crystal  system  functional  remark  ⁷¹Ga quadrupole coupling C_Q (eQV_zz/h) [MHz]  electric field gradient asymmetry parameter
amorphous InGaZnO4 (cooled at 270 K/ps)  Ga atom (bonded to 5 O; 2.28 Å from the defect) at interstitial H (charge -1; as a hydroxyl; nearest metals Zn at 2.1 Å, Ga at 2.3 Å, Ga at 2.5 Å, In at 2.9 Å and In at 3.2 Å)  DFT-r2SCAN  such values missed their lab check; a learned potential made the glass; metals trap two of the electrons, and in HSE06 such forms are almost never as stable as charge +1; includes a lasting rearrangement of the glass  18.7  0.54